Pt2NiAg in R-3m / PET-OMat-S (machine-learned potential) / bulk modulus B0: 180 GPa